{"formula": "ClF3 on amorphous Al2O3 with 7.2 OH/nm²", "case": "coverage 0.90 per nm², reacted: split into OFCl (with O from the surface, unbound) and 2 × F (on Al), 2 Cl-F bonds opened", "xc": "RPBE-D3//r2SCAN+rVV10", "remark": "not checked against measurements; one small patch, and a learned potential made the glass; the surface is metastable, as it has a lower form; other products may be lower", "reactive adsorption energy relative to the gas-phase molecule (negative = exothermic) [eV]": -2.28}
{"formula": "gaseous Hf(tBu)(OMe)3", "case": "name: (tert-butyl)trimethoxohafnium", "xc": "r2SCAN-D4//ωB97X-D3(BJ)", "remark": "not checked against measurements", "ionisation energy (vertical) [eV]": 7.49, "ionization energy (adiabatic) [eV]": 6.70}
{"formula": "AlCl3 on amorphous HfO2 (6.7 F per nm²)", "case": "adsorbed without dissociation, 0.84/nm²", "xc": "RPA+rSE@PBEsol//r2SCAN+rVV10", "remark": "not checked against measurements; one small patch, and a learned potential made the glass; counts from the monomer, though the vapour can be largely dimers; the surface is metastable, as it has a lower form", "binding energy to the surface (negative if bound) [eV]": -2.22}
{"formula": "the gas-phase ligand exchange TiF4 + Al(CH3)3 → Ti(CH3)F3 + Al(CH3)2F", "xc": "PBE0-D3(BJ)//ωB97X-D3(BJ)", "remark": "not checked against measurements", "relative enthalpy ΔH of the singlet TS in step 2 of 2 at 298 K (separated reactants as zero) [kJ/mol]": -37.4}